Relaxed structures from a DFT study of an α-In2Se3-type monolayer of GaInSe3 (Se-Ga-Se-In-Se from the bottom)

They can include metastable forms, forms that only their symmetry keeps from distorting, and reference structures, such as a clean host or a free molecule. Many lattices were held, and may come from another functional.

A free-standing sheet (1 Ga, 1 In and 3 Se atoms), relaxed in r2SCAN+rVV10:
5
Lattice="3.3938 -1.9594 0 3.3938 1.9594 0 0 0 21" pbc="T T F"
Se 5.43 0 7.506
Ga 0.905 0 8.659
Se 3.168 0 10.405
In 5.43 0 12.288
Se 0.905 0 13.641

A free-standing sheet (1 Ga, 1 In and 3 Se atoms), relaxed in r2SCAN+rVV10:
5
Lattice="3.3938 -1.9594 0 3.3938 1.9594 0 0 0 21" pbc="T T F"
Se 4.97 0.771 7.216
Ga 3.837 -1.191 8.406
Se 2.713 0.78 9.975
In 2.725 0.8 12.489
Se 4.987 0.8 13.797

A free-standing sheet (1 Ga, 1 In and 3 Se atoms), relaxed in r2SCAN+rVV10:
5
Lattice="3.3938 -1.9594 0 3.3938 1.9594 0 0 0 21" pbc="T T F"
Se 0.001 0 7.291
Ga 2.262 0 8.36
Se 2.263 0 10.681
In 4.525 0 12.403
Se 6.787 0 13.764

A free-standing sheet (1 Ga, 1 In and 3 Se atoms), relaxed in r2SCAN+rVV10 with the lattice free:
5
Lattice="3.3127 -1.9126 0 3.3127 1.9126 0 0 0 21" pbc="T T F"
Se 5.3 0 7.456
Ga 0.883 0 8.645
Se 3.092 0 10.398
In 5.3 0 12.301
Se 0.883 0 13.7

A free-standing sheet (1 Ga, 1 In and 3 Se atoms), relaxed in r2SCAN+rVV10 with the lattice free:
5
Lattice="3.394 -1.9595 0 3.394 1.9595 0 0 0 21" pbc="T T F"
Se 0.001 0 7.291
Ga 2.263 0 8.36
Se 2.263 0 10.681
In 4.525 0 12.403
Se 0 0 13.764

A free-standing sheet (1 Ga, 1 In and 3 Se atoms), relaxed in r2SCAN+rVV10 with the lattice free:
5
Lattice="3.396 -1.9607 0 3.396 1.9607 0 0 0 21" pbc="T T F"
Se 2.717 0 7.266
Ga 4.981 0 8.333
Se 4.981 0 10.654
In 2.717 0 12.375
Se 0.453 0 13.734

A free-standing sheet (1 Ga, 1 In and 3 Se atoms), relaxed in r2SCAN+rVV10 with the lattice free:
5
Lattice="3.3594 -1.9396 0 3.3594 1.9396 0 0 0 21" pbc="T T F"
Se 4.927 0.776 7.348
Ga 3.807 -1.164 8.551
Se 2.688 0.776 10.128
In 2.688 0.776 12.64
Se 4.927 0.776 13.97

A free-standing sheet (1 Ga, 1 In and 3 Se atoms), relaxed in r2SCAN+rVV10 while held at one point of the path of reversal:
5
Lattice="3.3938 -1.9594 0 3.3938 1.9594 0 0 0 21" pbc="T T F"
Se 5.43 0 7.505
Ga 0.905 0 8.647
Se 3.168 0 10.429
In 5.43 0 12.278
Se 0.905 0 13.64

A free-standing sheet (1 Ga, 1 In and 3 Se atoms), relaxed in r2SCAN+rVV10 while held at one point of the path of reversal:
5
Lattice="3.3938 -1.9594 0 3.3938 1.9594 0 0 0 21" pbc="T T F"
Se 5.719 0.279 7.303
Ga 1.18 0.306 8.413
Se 2.538 0.033 10.366
In 5.482 -0.278 12.359
Se 0.918 -0.339 13.71

A free-standing sheet (1 Ga, 1 In and 3 Se atoms), relaxed in r2SCAN:
5
Lattice="3.4105 -1.969 0 3.4105 1.969 0 0 0 21" pbc="T T F"
Se 5.457 0 7.507
Ga 0.909 0 8.654
Se 3.183 0 10.407
In 5.457 0 12.294
Se 0.909 0 13.639

A free-standing sheet (1 Ga, 1 In and 3 Se atoms), relaxed in r2SCAN:
5
Lattice="3.4105 -1.969 0 3.4105 1.969 0 0 0 21" pbc="T T F"
Se 4.994 0.772 7.22
Ga 3.855 -1.2 8.405
Se 2.726 0.784 9.976
In 2.739 0.807 12.495
Se 5.012 0.806 13.793

A free-standing sheet (1 Ga, 1 In and 3 Se atoms), relaxed in r2SCAN:
5
Lattice="3.4105 -1.969 0 3.4105 1.969 0 0 0 21" pbc="T T F"
Se 0 0 7.294
Ga 2.273 0 8.358
Se 2.274 0 10.683
In 4.547 0 12.406
Se 0 0 13.759

A free-standing sheet (1 Ga, 1 In and 3 Se atoms), relaxed in r2SCAN:
5
Lattice="3.4105 -1.969 0 3.4105 1.969 0 0 0 21" pbc="T T F"
Se 2.728 0 7.269
Ga 5.002 0 8.331
Se 5.002 0 10.657
In 2.728 0 12.379
Se 0.455 0 13.732

A free-standing sheet (1 Ga, 1 In and 3 Se atoms), relaxed in r2SCAN with the lattice free:
5
Lattice="3.3273 -1.921 0 3.3273 1.921 0 0 0 21" pbc="T T F"
Se 5.324 0 7.457
Ga 0.887 0 8.64
Se 3.105 0 10.4
In 5.324 0 12.306
Se 0.887 0 13.698

A free-standing sheet (1 Ga, 1 In and 3 Se atoms), relaxed in r2SCAN with the lattice free:
5
Lattice="3.4103 -1.9693 0 3.4103 1.9693 0 0 0 21" pbc="T T F"
Se 0.002 0 7.294
Ga 2.275 0 8.358
Se 2.274 0 10.683
In 4.546 0 12.406
Se 6.819 0 13.759

A free-standing sheet (1 Ga, 1 In and 3 Se atoms), relaxed in r2SCAN with the lattice free:
5
Lattice="3.4125 -1.9702 0 3.4125 1.9702 0 0 0 21" pbc="T T F"
Se 2.73 0 7.27
Ga 5.005 0 8.331
Se 5.005 0 10.657
In 2.73 0 12.379
Se 0.455 0 13.73

A free-standing sheet (1 Ga, 1 In and 3 Se atoms), relaxed in r2SCAN with the lattice free:
5
Lattice="3.3774 -1.95 0 3.3774 1.95 0 0 0 21" pbc="T T F"
Se 4.954 0.78 7.351
Ga 3.828 -1.17 8.548
Se 2.702 0.78 10.127
In 2.702 0.78 12.644
Se 4.954 0.78 13.963

A free-standing sheet (1 Ga, 1 In and 3 Se atoms), relaxed in r2SCAN while held at one point of the path of reversal:
5
Lattice="3.4105 -1.969 0 3.4105 1.969 0 0 0 21" pbc="T T F"
Se 5.457 0 7.506
Ga 0.909 0 8.642
Se 3.183 0 10.431
In 5.457 0 12.284
Se 0.909 0 13.637

A free-standing sheet (1 Ga, 1 In and 3 Se atoms), relaxed in r2SCAN while held at one point of the path of reversal:
5
Lattice="3.4105 -1.969 0 3.4105 1.969 0 0 0 21" pbc="T T F"
Se 5.875 0.449 7.246
Ga 1.306 0.486 8.34
Se 2.467 0.063 10.359
In 5.416 -0.465 12.437
Se 4.262 1.435 13.767

A free-standing sheet (1 Ga, 1 In and 3 Se atoms), relaxed in PBEsol:
5
Lattice="3.3893 -1.9568 0 3.3893 1.9568 0 0 0 21" pbc="T T F"
Se 5.423 0 7.52
Ga 0.904 0 8.678
Se 3.163 0 10.401
In 5.423 0 12.271
Se 0.904 0 13.63

A free-standing sheet (1 Ga, 1 In and 3 Se atoms), relaxed in PBEsol:
5
Lattice="3.3893 -1.9568 0 3.3893 1.9568 0 0 0 21" pbc="T T F"
Se 4.971 0.783 7.22
Ga 3.841 -1.175 8.419
Se 2.711 0.782 9.958
In 2.712 0.783 12.478
Se 4.971 0.783 13.792

A free-standing sheet (1 Ga, 1 In and 3 Se atoms), relaxed in PBEsol:
5
Lattice="3.3893 -1.9568 0 3.3893 1.9568 0 0 0 21" pbc="T T F"
Se 0.002 0 7.283
Ga 2.261 0 8.365
Se 2.259 0 10.697
In 4.518 0 12.395
Se 6.777 0 13.761

A free-standing sheet (1 Ga, 1 In and 3 Se atoms), relaxed in PBEsol:
5
Lattice="3.3893 -1.9568 0 3.3893 1.9568 0 0 0 21" pbc="T T F"
Se 2.711 0 7.263
Ga 4.971 0 8.343
Se 4.971 0 10.675
In 2.711 0 12.372
Se 0.452 0 13.737

A free-standing sheet (1 Ga, 1 In and 3 Se atoms), relaxed in PBEsol with the lattice free:
5
Lattice="3.2967 -1.9034 0 3.2967 1.9034 0 0 0 21" pbc="T T F"
Se 5.275 0 7.456
Ga 0.879 0 8.657
Se 3.077 0 10.401
In 5.275 0 12.277
Se 0.879 0 13.709

A free-standing sheet (1 Ga, 1 In and 3 Se atoms), relaxed in PBEsol with the lattice free:
5
Lattice="3.3892 -1.9569 0 3.3892 1.9569 0 0 0 21" pbc="T T F"
Se 0.001 0 7.283
Ga 2.26 0 8.365
Se 2.259 0 10.697
In 4.518 0 12.395
Se -0.001 0 13.761

A free-standing sheet (1 Ga, 1 In and 3 Se atoms), relaxed in PBEsol with the lattice free:
5
Lattice="3.3922 -1.9585 0 3.3922 1.9585 0 0 0 21" pbc="T T F"
Se 2.714 0 7.266
Ga 4.975 0 8.343
Se 4.975 0 10.675
In 2.714 0 12.372
Se 0.452 0 13.735

A free-standing sheet (1 Ga, 1 In and 3 Se atoms), relaxed in PBEsol with the lattice free:
5
Lattice="3.3529 -1.9358 0 3.3529 1.9358 0 0 0 21" pbc="T T F"
Se 4.918 0.774 7.347
Ga 3.8 -1.161 8.56
Se 2.682 0.774 10.109
In 2.682 0.774 12.628
Se 4.918 0.774 13.966

A free-standing sheet (1 Ga, 1 In and 3 Se atoms), relaxed in PBEsol while held at one point of the path of reversal:
5
Lattice="3.3893 -1.9568 0 3.3893 1.9568 0 0 0 21" pbc="T T F"
Se 5.423 0 7.516
Ga 0.904 0 8.662
Se 3.163 0 10.436
In 5.423 0 12.259
Se 0.904 0 13.627

A free-standing sheet (1 Ga, 1 In and 3 Se atoms), relaxed in PBEsol while held at one point of the path of reversal:
5
Lattice="3.3893 -1.9568 0 3.3893 1.9568 0 0 0 21" pbc="T T F"
Se 5.624 0.163 7.356
Ga 1.088 0.185 8.483
Se 2.624 0.007 10.357
In 5.525 -0.158 12.296
Se 0.956 -0.197 13.658

A free-standing sheet (1 Ga, 1 In and 3 Se atoms), relaxed in LDA:
5
Lattice="3.3572 -1.9383 0 3.3572 1.9383 0 0 0 21" pbc="T T F"
Se 5.372 0 7.542
Ga 0.895 0 8.693
Se 3.133 0 10.401
In 5.372 0 12.254
Se 0.895 0 13.609

A free-standing sheet (1 Ga, 1 In and 3 Se atoms), relaxed in LDA:
5
Lattice="3.3572 -1.9383 0 3.3572 1.9383 0 0 0 21" pbc="T T F"
Se 4.924 0.775 7.241
Ga 3.804 -1.164 8.433
Se 2.685 0.775 9.96
In 2.687 0.776 12.463
Se 4.925 0.776 13.771

A free-standing sheet (1 Ga, 1 In and 3 Se atoms), relaxed in LDA:
5
Lattice="3.3572 -1.9383 0 3.3572 1.9383 0 0 0 21" pbc="T T F"
Se 0.001 0 7.307
Ga 2.238 0 8.379
Se 2.238 0 10.694
In 4.476 0 12.379
Se 6.714 0 13.741

A free-standing sheet (1 Ga, 1 In and 3 Se atoms), relaxed in LDA:
5
Lattice="3.3572 -1.9383 0 3.3572 1.9383 0 0 0 21" pbc="T T F"
Se 2.686 0 7.285
Ga 4.924 0 8.355
Se 4.924 0 10.67
In 2.686 0 12.356
Se 0.448 0 13.716

A free-standing sheet (1 Ga, 1 In and 3 Se atoms), relaxed in LDA with the lattice free:
5
Lattice="3.2547 -1.8791 0 3.2547 1.8791 0 0 0 21" pbc="T T F"
Se 5.208 0 7.465
Ga 0.868 0 8.661
Se 3.038 0 10.414
In 5.208 0 12.245
Se 0.868 0 13.716

A free-standing sheet (1 Ga, 1 In and 3 Se atoms), relaxed in LDA with the lattice free:
5
Lattice="3.3569 -1.9382 0 3.3569 1.9382 0 0 0 21" pbc="T T F"
Se 0.001 0 7.306
Ga 2.238 0 8.379
Se 2.238 0 10.694
In 4.475 0 12.38
Se 0 0 13.741

A free-standing sheet (1 Ga, 1 In and 3 Se atoms), relaxed in LDA with the lattice free:
5
Lattice="3.3602 -1.94 0 3.3602 1.94 0 0 0 21" pbc="T T F"
Se 2.688 0 7.288
Ga 4.928 0 8.356
Se 4.928 0 10.671
In 2.688 0 12.355
Se 0.448 0 13.713

A free-standing sheet (1 Ga, 1 In and 3 Se atoms), relaxed in LDA with the lattice free:
5
Lattice="3.3202 -1.9169 0 3.3202 1.9169 0 0 0 21" pbc="T T F"
Se 4.87 0.767 7.369
Ga 3.763 -1.15 8.576
Se 2.656 0.767 10.113
In 2.656 0.767 12.614
Se 4.87 0.767 13.946

A free-standing sheet (1 Ga, 1 In and 3 Se atoms), relaxed in LDA while held at one point of the path of reversal:
5
Lattice="3.3572 -1.9383 0 3.3572 1.9383 0 0 0 21" pbc="T T F"
Se 5.372 0 7.539
Ga 0.895 0 8.677
Se 3.133 0 10.433
In 5.372 0 12.243
Se 0.895 0 13.607

A free-standing sheet (1 Ga, 1 In and 3 Se atoms), relaxed in LDA while held at one point of the path of reversal:
5
Lattice="3.3572 -1.9383 0 3.3572 1.9383 0 0 0 21" pbc="T T F"
Se 5.549 0.136 7.388
Ga 1.058 0.155 8.51
Se 2.622 0.002 10.353
In 5.481 -0.131 12.269
Se 0.956 -0.162 13.625

A free-standing sheet (1 Ga, 1 In and 3 Se atoms), loosely relaxed in r2SCAN+rVV10:
5
Lattice="3.3938 -1.9594 0 3.3938 1.9594 0 0 0 21" pbc="T T F"
Se 2.667 -0.009 7.266
Ga 4.929 -0.009 8.333
Se 4.931 0.001 10.655
In 2.667 0.005 12.378
Se 0.405 0.006 13.738
